Computed values

According to r2SCAN+rVV10, the (010) surface of Cd4Te3Se (Pmm2) (ending in CdTe over CdTe and CdSe, from the bulk band edges) has an electron affinity χ of 4.5 eV. At the r2SCAN+U level, the (021) facet of SrNiRuO$_6$ (C2) (top layer O, then Ni, from the bulk band edges) shows an electron affinity χ of 5.1 eV. According to r2SCAN+rVV10, the (10-17) surface of SrCaSeS (R3m) (ending in half a plane of Ca over Se, from the bulk band edges) has an electron affinity χ of 2.1 eV. At the r²SCAN level, the (110) facet of SnP$_2$N$_4$ (Cmm2) (top layer half a plane of Sn$_2$N$_4$, then 2 N, from the bulk band edges) shows an electron affinity χ of 3.2 eV.